First-principles data

Cd3ZnSTe3 in P3m1 | HSE06 | mean electron mass 0.13 m_e
ordered InAs0.8Sb0.2 in I-4m2 | rMGGAC | mean electron mass 0.07 m_e
BaLa2ZrO6 (barium lanthanum zirconium oxide) in R3 | r2SCAN | mean electron mass 0.65 m_e
Al2SiS in I-42d | TASK | mean electron mass 0.33 m_e
SnC2N2Se2 in P-1 | mBJ | mean electron mass 1.45 m_e
InGa2AlSb2As2 in Cm | r2SCAN | mean electron mass 0.05 m_e
BaAg2SiS4 in I-42m | r2SCAN | mean electron mass 0.26 m_e
Ba2SnGeO6 in P21 | r2SCAN+D3(BJ)-ATM | mean electron mass 0.45 m_e